Formula, Space group, Method, Formation energy [eV per atom]
alpha-Zr2N2S, -, r²SCAN, -1.97
Dy2Na2B2TeO10, No. 14, r²SCAN, -2.66